First-principles data

LiCo₂SnO₆ in C2/m / PBE / formation energy -1.3 eV per atom
FeAsP in Pmn2₁ / r2SCAN / formation energy -0.3 eV per atom
KY₂CuS₄ in Cmcm, gap: HSE06, wavelength: 589, thickness: 500 / PBE with spin-orbit coupling, by independent particles and with the shift to HSE06's gap / electronic permittivity by independent particles with spin-orbit coupling 5.99
K₂CrIr₃P₄ in C222 / r2SCAN / formation energy -0.7 eV per atom
tetragonal dimolybdenum boride / r2SCAN / shear modulus 157.1 GPa / Young's modulus 402 GPa
K3NdIr2O9 in P63/mmc / r2SCAN (remark: 4f moments left out) / largest atomic moment 0.98 μB / magnetisation 0.00 T / lead of parallel spins over the best other order -160.6 meV per magnetic atom
LiPd₂F₅ in Cc / r2SCAN / largest atomic moment 1.34 μB / magnetisation 0.00 T / lead of parallel spins over the best other order -91 meV per magnetic atom
CoCrF6 in P21/c / r2SCAN+U / volume 12 Å³ per atom